Calculated properties

niobium telluride (Nb2Te9) (P-1, #2); r²SCAN+rVV10; niobium 4d occupation number per atom 4.4; niobium 4d band centre (filled states only, valence band top at zero) -2.20 eV; tellurium 5s occupation number per atom 1.9; tellurium 5s band centre (filled states only, valence band top at zero) -11.23 eV; tellurium 5p occupation number per atom 4.1; tellurium 5p band centre (filled states only, valence band top at zero) -2.92 eV
sodium chromium uranium sulfide (Na2Cr2US6) (C2/m, #12); r²SCAN; chromium 3d occupation number per atom 4.7; chromium 3d band centre (filled states only, valence band top at zero) -2.84 eV; uranium 6d occupation number per atom 2.4; uranium 5f occupation number per atom 2.9; uranium 5f band centre (filled states only, valence band top at zero) -0.88 eV; sulfur 3p occupation number per atom 4.7
Ru2Ca2CAs2 (C2/m, #12); r²SCAN; arsenic 4p occupation number per atom 3.9; As 4p-band center vs. EF (occupied states) -3.92 eV
half-Heusler PtTmSb; r²SCAN; thulium 5d occupation number per atom 2.2; thulium 5d band centre (filled states only, valence band top at zero) -3.27 eV; platinum 5d occupation number per atom 9.0; platinum 5d band centre (filled states only, valence band top at zero) -4.06 eV; antimony 5s occupation number per atom 1.5; antimony 5s band centre (filled states only, valence band top at zero) -10.36 eV
Ca-Pd-Cd compound Ca2Pd2Cd (Immm, #71); r²SCAN; palladium 4d occupation number per atom 9.7; Pd 4d-band center vs. EF (occupied states) -2.93 eV; cadmium 4d occupation number per atom 10; Cd 4d-band center vs. EF (occupied states) -9.09 eV
Sc3CBi (Pm-3m, #221); r²SCAN; bismuth 6p occupation number per atom 3.9; Bi 6p-band center vs. EF (occupied states) -3.91 eV
YbCr2Al20 (Fd-3m); r²SCAN; ytterbium 5d occupation number per atom 2.5; Yb 5d-band center vs. EF (occupied states) -3.55 eV; ytterbium 4f occupation number per atom 13.7; Yb 4f-band center vs. EF (occupied states) -0.77 eV; chromium 3d occupation number per atom 5.6; Cr 3d-band center vs. EF (occupied states) -2.22 eV
C38H24Co2N6O10 (P-1, #2); r²SCAN+rVV10; carbon 2p occupation number per atom 2.5; carbon 2p band centre (filled states only, valence band top at zero) -5.62 eV; oxygen 2p occupation number per atom 4.7; oxygen 2p band centre (filled states only, valence band top at zero) -4.12 eV
SbAsSe3 (P21/m, #11); r²SCAN+rVV10; antimony 5s occupation number per atom 1.9; antimony 5s band centre (filled states only, valence band top at zero) -8.62 eV; antimony 5p occupation number per atom 2.6; arsenic 4s occupation number per atom 1.9; arsenic 4s band centre (filled states only, valence band top at zero) -10.48 eV; arsenic 4p occupation number per atom 2.7
Y-Mg-Ni compound YMgNi17 (R3m, #160); r²SCAN; yttrium 4d occupation number per atom 2.3; Y 4d-band center vs. EF (occupied states) -2.97 eV; nickel 3d occupation number per atom 8.8; Ni 3d-band center vs. EF (occupied states) -2.19 eV
Ru-Ag-Ga compound Ru4AgGa5 (P4/mmm, #123); r²SCAN; gallium 4p occupation number per atom 2.1; Ga 4p-band center vs. EF (occupied states) -4.14 eV
La3Fe4CmO12 (Pm, #6); r²SCAN+U; lanthanum 5d occupation number per atom 1.2; lanthanum 5d band centre (filled states only, valence band top at zero) -3.02 eV; lanthanum 4f occupation number per atom 0.2; lanthanum 4f band centre (filled states only, valence band top at zero) -2.10 eV; iron 3d occupation number per atom 5.7; iron 3d band centre (filled states only, valence band top at zero) -5.52 eV
thallium tin sulfide (Tl4Sn5S12) (P-1, #2); r²SCAN+rVV10; sulfur 3p occupation number per atom 4.6; sulfur 3p band centre (filled states only, valence band top at zero) -2.11 eV
Li6NIBr2 (C2/m); r²SCAN; nitrogen 2p occupation number per atom 5.1; nitrogen 2p band centre (filled states only, valence band top at zero) -0.20 eV; iodine 5p occupation number per atom 5.6; iodine 5p band centre (filled states only, valence band top at zero) -2.54 eV; bromine 4p occupation number per atom 5.7; bromine 4p band centre (filled states only, valence band top at zero) -3.51 eV
SrCa2Rh (Pnma); r²SCAN; rhodium 4d occupation number per atom 9.1; Rh 4d-band center vs. EF (occupied states) -1.70 eV
La-Pd-In compound La4PdIn (F-43m, #216); r²SCAN; lanthanum 5d occupation number per atom 2.2; La 5d-band center vs. EF (occupied states) -1.31 eV; lanthanum 4f occupation number per atom 0.1; La 4f-band center vs. EF (occupied states) -1.26 eV; palladium 4d occupation number per atom 9.1; Pd 4d-band center vs. EF (occupied states) -3.65 eV
C14H8S4 (Cc, #9); r²SCAN+rVV10; carbon 2p occupation number per atom 3.1; hydrogen 1s occupation number per atom 0.7; hydrogen 1s band centre (filled states only, valence band top at zero) -7.12 eV; sulfur 3p occupation number per atom 3.9; sulfur 3p band centre (filled states only, valence band top at zero) -4.79 eV
ordered AlSb0.5As0.5 (I-42d, #122); r²SCAN+rVV10; aluminum 3p occupation number per atom 1.8; antimony 5s occupation number per atom 1.4; antimony 5s band centre (filled states only, valence band top at zero) -9.21 eV; antimony 5p occupation number per atom 3.7; antimony 5p band centre (filled states only, valence band top at zero) -2.29 eV; arsenic 4s occupation number per atom 1.4
PtInGe (R-3m); r²SCAN; platinum 5d occupation number per atom 9.0; Pt 5d-band center vs. EF (occupied states) -3.94 eV; indium 5s occupation number per atom 1.1; In 5s-band center vs. EF (occupied states) -6.01 eV; indium 5p occupation number per atom 1.9; In 5p-band center vs. EF (occupied states) -4.04 eV
lanthanum hafnium nitride (La3HfN4) (Cmmm, #65); r²SCAN; lanthanum 5d occupation number per atom 1.5; La 5d-band center vs. EF (occupied states) -2.74 eV; lanthanum 4f occupation number per atom 0.2; La 4f-band center vs. EF (occupied states) -2.28 eV; hafnium 5d occupation number per atom 2.0; Hf 5d-band center vs. EF (occupied states) -3.11 eV
Ag6SiO4(SeO4) (I41/amd); r²SCAN; silver 4d occupation number per atom 9.8; Ag 4d-band center vs. EF (occupied states) -3.04 eV; silicon 3p occupation number per atom 0.9; Si 3p-band center vs. EF (occupied states) -5.68 eV; selenium 4p occupation number per atom 1.4; Se 4p-band center vs. EF (occupied states) -7.57 eV
K2BaPbF6 (P21/c); r²SCAN; potassium 3p occupation number per atom 6.0; potassium 3p band centre (filled states only, valence band top at zero) -11.46 eV; barium 5p occupation number per atom 5.9; barium 5p band centre (filled states only, valence band top at zero) -10.05 eV; lead 6s occupation number per atom 1.9; lead 6s band centre (filled states only, valence band top at zero) -4.46 eV
rhodium zinc gallium germanide (Rh4Zn2GaGe) (P4/mmm, #123); r²SCAN; gallium 4p occupation number per atom 2.4; Ga 4p-band center vs. EF (occupied states) -4.37 eV; germanium 4s occupation number per atom 1.4; Ge 4s-band center vs. EF (occupied states) -10.18 eV; germanium 4p occupation number per atom 2.9; Ge 4p-band center vs. EF (occupied states) -4.96 eV
tungsten phosphide (W2P3) (C2/m, #12); r²SCAN; tungsten 5d occupation number per atom 5.2; W 5d-band center vs. EF (occupied states) -3.35 eV; phosphorus 3p occupation number per atom 3.4; P 3p-band center vs. EF (occupied states) -4.21 eV
Ac2SiCl2 (P-3m1, #164); r²SCAN+rVV10; actinium 6d occupation number per atom 1.7; actinium 6d band centre (filled states only, valence band top at zero) -2.44 eV; actinium 5f occupation number per atom 0.3; actinium 5f band centre (filled states only, valence band top at zero) -2.68 eV; silicon 3p occupation number per atom 3.2; silicon 3p band centre (filled states only, valence band top at zero) -0.47 eV
cesium silver tin bromide (CsAgSnBr6) (P312, #149); r²SCAN+rVV10; tin 5p occupation number per atom 1.9; bromine 4p occupation number per atom 5.4; bromine 4p band centre (filled states only, valence band top at zero) -2.14 eV
strontium manganese germanide (Sr3Mn4Ge4) (I-43m, #217); r²SCAN; manganese 3d occupation number per atom 5.6; Mn 3d-band center vs. EF (occupied states) -3.06 eV; germanium 4s occupation number per atom 1.6; Ge 4s-band center vs. EF (occupied states) -8.45 eV; germanium 4p occupation number per atom 3.9; Ge 4p-band center vs. EF (occupied states) -2.14 eV
YbBiGeO5 (Pbca); r²SCAN; ytterbium 5d occupation number per atom 1.1; ytterbium 5d band centre (filled states only, valence band top at zero) -3.05 eV; ytterbium 4f occupation number per atom 13; ytterbium 4f band centre (filled states only, valence band top at zero) -1.23 eV; bismuth 6s occupation number per atom 1.7; bismuth 6s band centre (filled states only, valence band top at zero) -7.90 eV
scandium lead boride (Sc3PbB) (Pm-3m, #221); r²SCAN; boron 2p occupation number per atom 2.9; B 2p-band center vs. EF (occupied states) -1.55 eV
Rb2Li2PaS4 (C2/m); r²SCAN+rVV10; rubidium 4p occupation number per atom 6.0; rubidium 4p band centre (filled states only, valence band top at zero) -12.16 eV; protactinium 6d occupation number per atom 2.4; protactinium 5f occupation number per atom 1.8; protactinium 5f band centre (filled states only, valence band top at zero) -1.23 eV; sulfur 3p occupation number per atom 4.9
C4H12Cu3N20 (P-1, #2); r²SCAN+rVV10; hydrogen 1s occupation number per atom 0.7; hydrogen 1s band centre (filled states only, valence band top at zero) -6.03 eV
C16H19NO3 (P-1); r²SCAN+rVV10; carbon 2p occupation number per atom 2.8; carbon 2p band centre (filled states only, valence band top at zero) -4.80 eV; hydrogen 1s occupation number per atom 0.7; hydrogen 1s band centre (filled states only, valence band top at zero) -5.60 eV; oxygen 2p occupation number per atom 4.5; oxygen 2p band centre (filled states only, valence band top at zero) -4.27 eV